Calculated properties

Compound & System & Theory & Remark & Isotropic hyperfine coupling constant of ¹⁰⁷Ag [MHz] & Anisotropic ¹⁰⁷Ag hyperfine constant b (A$_{∥}$ = a + 2b) [MHz] \\
\hline
cubic In$_{2}$O$_{3}$ & Ag replacing In (Ag$_{In}$), charge -1, spin 1/2, on the In site with 6 O at a mean 2.19 Å, about C2 symmetry, nucleus: Ag with 6 O at 2.12 to 2.52 Å, part of the defect and with the most spin & HSE & transition-metal guests' couplings missed their lab check; the orbital term is left out, and may be large & 127 & 34.6 \\